DFT results

Task: estimate the r2SCAN meta-GGA result for the (10-10) face of MnNiSe2 in No. 164 (film 6.3 angstroms in thickness).
Answer: ⟨d_NN⟩ 2.533 Å, film thickness t from the outermost nuclear positions 5.370 Å and closest atom–atom distance 2.508 Å

Q: What does r2SCAN meta-GGA give for the (110) surface of IrPtGe4 in I41/amd (6.3 Å film)?
A: The ⟨d_NN⟩ is 2.499 Å, the film thickness t from the outermost nuclear positions is 4.354 Å and the closest atom–atom distance is 2.434 Å.

Task: estimate the GGA-PBEsol result for the (110) face of KNaPdSe2 in No. 36 (film 7.1 angstroms in thickness).
Answer: ⟨d_NN⟩ 2.646 Å, film thickness t from the outermost nuclear positions 6.220 Å and closest atom–atom distance 2.362 Å

Q: What does r2SCAN meta-GGA give for the (11-20) surface of Mo3Ru5 in P-6m2 (6.8 Å film)?
A: The ⟨d_NN⟩ is 2.570 Å, the film thickness t from the outermost nuclear positions is 5.378 Å and the closest atom–atom distance is 2.470 Å.

Task: estimate the GGA-PBEsol result for the (010) face of Na2TiNi2S4 in No. 12 (film 7.0 angstroms in thickness).
Answer: ⟨d_NN⟩ 2.316 Å, film thickness t from the outermost nuclear positions 5.904 Å and closest atom–atom distance 2.100 Å

Task: estimate the r2SCAN meta-GGA result for the (11-20) face of HfTe in No. 187 (film 5.5 angstroms in thickness).
Answer: ⟨d_NN⟩ 2.878 Å, film thickness t from the outermost nuclear positions 4.534 Å and closest atom–atom distance 2.857 Å

Task: estimate the r2SCAN meta-GGA result for the (001) face of Mg2Pd2Ga3 in No. 12 (film 12.4 angstroms in thickness).
Answer: ⟨d_NN⟩ 2.563 Å, film thickness t from the outermost nuclear positions 11.32 Å and closest atom–atom distance 2.490 Å

Task: estimate the HSE06+D3 result for a sheet of Hf2TiS4Se2 in No. 12 (1 ML).
Answer: ⟨d_NN⟩ 2.502 Å, vertical height h between the lowest and highest atoms 3.122 Å, a-axis length 3.594 Å and cell parameter along the b axis 18.66 Å

Q: What does HSE06 hybrid DFT give for the (001) face of RbHgBr3 in No. 12 (film 15.3 angstroms in thickness)?
A: The ⟨d_NN⟩ is 2.791 Å, the film thickness t from the outermost nuclear positions is 13.30 Å and the closest atom–atom distance is 2.552 Å.

Task: estimate the HSE06 hybrid DFT result for the (010) face of PbSnSTe in No. 11 (film 6.5 angstroms in thickness).
Answer: ⟨d_NN⟩ 2.710 Å, film thickness t from the outermost nuclear positions 4.605 Å and closest atom–atom distance 2.399 Å

Q: What does r2SCAN meta-GGA give for the (001) face of NbNiSi in No. 62 (film 14.0 angstroms in thickness)?
A: The ⟨d_NN⟩ is 2.400 Å, the film thickness t from the outermost nuclear positions is 12.75 Å and the closest atom–atom distance is 2.265 Å.

Q: What does HSE06 hybrid DFT give for the (100) face of BaSrCrO4 in No. 11 (film 11.1 angstroms in thickness)?
A: The ⟨d_NN⟩ is 1.959 Å, the film thickness t from the outermost nuclear positions is 10.20 Å and the closest atom–atom distance is 1.730 Å.

Q: What does HSE06+D3 give for a sheet of Ga2Te5 in No. 12 (1 ML)?
A: The ⟨d_NN⟩ is 2.657 Å, the vertical height h between the lowest and highest atoms is 4.030 Å, the a-axis length is 4.143 Å and the cell parameter along the b axis is 16.21 Å.

Q: What does GGA-PBEsol give for the (110) face of L21 TaCo2Ga (film 6.2 angstroms in thickness)?
A: The ⟨d_NN⟩ is 2.464 Å, the film thickness t from the outermost nuclear positions is 4.400 Å and the closest atom–atom distance is 2.420 Å.

Q: What does r2SCAN meta-GGA give for the (101) face of NiAlNO in No. 129 (film 6.3 angstroms in thickness)?
A: The ⟨d_NN⟩ is 1.851 Å, the film thickness t from the outermost nuclear positions is 4.347 Å and the closest atom–atom distance is 1.831 Å.

Task: estimate the r2SCAN meta-GGA result for the (101) face of Cs2Ga3 in No. 139 (film 11.6 angstroms in thickness).
Answer: ⟨d_NN⟩ 3.028 Å, film thickness t from the outermost nuclear positions 12.37 Å and closest atom–atom distance 2.515 Å

Task: estimate the r2SCAN meta-GGA result for the (11-20) face of Ti2Ni3Cu in No. 164 (film 4.1 angstroms in thickness).
Answer: ⟨d_NN⟩ 2.350 Å, film thickness t from the outermost nuclear positions 2.109 Å and closest atom–atom distance 2.300 Å

Task: estimate the HSE06 hybrid DFT result for the (10-10) surface of MgCd2Zn3S6 in P31m (5.9 Å film).
Answer: ⟨d_NN⟩ 2.332 Å, film thickness t from the outermost nuclear positions 4.201 Å and closest atom–atom distance 2.252 Å

Task: estimate the r2SCAN meta-GGA result for the (001) surface of Ag2CuIn4 in C2/m (10.8 Å film).
Answer: ⟨d_NN⟩ 2.678 Å, film thickness t from the outermost nuclear positions 8.680 Å and closest atom–atom distance 2.662 Å

Q: What does r2SCAN meta-GGA give for the (001) surface of Co8Cu in I4/mmm (3.5 Å film)?
A: The ⟨d_NN⟩ is 2.404 Å, the film thickness t from the outermost nuclear positions is 1.969 Å and the closest atom–atom distance is 2.381 Å.

Q: What does GGA-PBEsol give for the (110) surface of Co2Pt3Cu in P4/mmm (7.6 Å film)?
A: The ⟨d_NN⟩ is 2.543 Å, the film thickness t from the outermost nuclear positions is 5.707 Å and the closest atom–atom distance is 2.509 Å.

Q: What does r2SCAN meta-GGA give for the (010) face of Ta4CN in No. 12 (film 6.2 angstroms in thickness)?
A: The ⟨d_NN⟩ is 2.109 Å, the film thickness t from the outermost nuclear positions is 4.660 Å and the closest atom–atom distance is 2.062 Å.

Q: What does r2SCAN meta-GGA give for the (10-11) face of Ir3Sn4 in No. 166 (film 3.6 angstroms in thickness)?
A: The ⟨d_NN⟩ is 2.628 Å, the film thickness t from the outermost nuclear positions is 2.038 Å and the closest atom–atom distance is 2.615 Å.

Q: What does r2SCAN meta-GGA give for the (101) surface of Sc3ZnAl2 in P4/mmm (12.5 Å film)?
A: The ⟨d_NN⟩ is 2.869 Å, the film thickness t from the outermost nuclear positions is 11.29 Å and the closest atom–atom distance is 2.822 Å.

Task: estimate the GGA-PBEsol result for a (010) film of La3RuSn (film thickness ~7 Å, plane indexed on the ordered lattice, Ce replacing the outermost La atoms).
Answer: ⟨d_NN⟩ 2.592 Å, vertical height h between the lowest and highest atoms 6.114 Å and distance from a substituted site to the nearest host atom in the film 2.164 Å

Task: estimate the r2SCAN meta-GGA result for the (101) face of Ba3Mg2 in No. 123 (film 12.6 angstroms in thickness).
Answer: ⟨d_NN⟩ 3.729 Å, film thickness t from the outermost nuclear positions 11.86 Å and closest atom–atom distance 3.231 Å

Q: What does r2SCAN meta-GGA give for the (100) surface of AgCuHgSiS4 in I-4 (8.3 Å film)?
A: The ⟨d_NN⟩ is 2.259 Å, the film thickness t from the outermost nuclear positions is 7.954 Å and the closest atom–atom distance is 2.056 Å.

Q: What does r2SCAN meta-GGA give for the (110) surface of AuAgSb in F-43m (4.5 Å film)?
A: The ⟨d_NN⟩ is 2.729 Å, the film thickness t from the outermost nuclear positions is 2.328 Å and the closest atom–atom distance is 2.725 Å.

Q: What does HSE06 hybrid DFT give for the (100) face of CaBe2N2 in No. 140 (film 8.3 angstroms in thickness)?
A: The ⟨d_NN⟩ is 1.732 Å, the film thickness t from the outermost nuclear positions is 7.144 Å and the closest atom–atom distance is 1.507 Å.

Q: What does HSE06 hybrid DFT give for the (110) face of ordered Cd0.5Hg0.5Te in No. 122 (film 9.2 angstroms in thickness)?
A: The ⟨d_NN⟩ is 2.780 Å, the film thickness t from the outermost nuclear positions is 7.464 Å and the closest atom–atom distance is 2.772 Å.

Task: estimate the r2SCAN meta-GGA result for the (001) surface of SrCuO4 in P-1 (6.1 Å film).
Answer: ⟨d_NN⟩ 1.726 Å, film thickness t from the outermost nuclear positions 4.763 Å and closest atom–atom distance 1.317 Å

Task: estimate the r2SCAN meta-GGA result for the (110) surface of Pd2NiTe4 in C2/m (7.6 Å film).
Answer: ⟨d_NN⟩ 2.574 Å, film thickness t from the outermost nuclear positions 6.293 Å and closest atom–atom distance 2.510 Å